Calculated properties

At the DFT (PBE) level, the (110) surface of TaNiSi [F-43m] (7.9 Å film) (remark: doubtful: it includes the strain energy of another functional's geometry) shows a surface energy of 1.77 J/m2.

At the PET-OMAD-S (machine-learned potential) level, the (11-20) surface of TiAl4 [R-3m] (4.4 Å film) shows a surface energy of 1.33 J/m2.

At the PET-OMAD-S (machine-learned potential) level, t-Te(10-11) surface (18.9 Å thin film) (remark: doubtful: the cells may differ in a second way, such as a distortion that only some of them made, so their differences needn't come from the stated change) shows a surface energy of 0.12 J/m2.

According to DFT (PBEsol), the (100) surface of C54 TiSi2 [Fddd] (4.8 Å film) has a surface energy of 2.23 J/m2.

According to rigid-ion Morse (force field), ordered Sn0.5Si0.5O2(010) surface [P2_12_12] (7.4 Å thin film) has a surface energy of 1.74 J/m2.

According to PET-MAD-S 1.6 (machine-learned potential), InGaS3(10-10) surface [R32] (7.4 Å thin film) has a surface energy of 0.04 J/m2.

According to DFT (LDA), B20 CoSi(001) surface [P2_13] (13.2 Å thin film) (remark: doubtful: it includes the strain energy of another functional's geometry) has a surface energy of 2.38 J/m2.

According to DFT (PBEsol), the (100) surface of RuCuAl4 [I422] (12.0 Å film) (remark: doubtful: it includes the strain energy of another functional's geometry) has a surface energy of 1.81 J/m2.